Computed values

We ran N12 on Sb4Te3 (R-3m) (-4.5% strain along the [11-20] axis, no transverse cell relaxation) and found that its computed band gap is 0.00 eV. When FeMnSe2 (P-4m2) (uniaxial [001] strain of +1.5%) is calculated with r²SCAN+D3(BJ), the computed band gap is 0.00 eV.